{"compound": "(10-10) PtCo2Fe3 surface", "space_group": "P-3m1, trigonal", "system": "10.5 Å slab", "method": "DFT-r2SCAN", "vacuum work function [eV]": 4.1}
{"compound": "SnMnS4", "system": "isolated sheet", "method": "DFT-PBEsol", "vacuum work function [eV]": 6.2}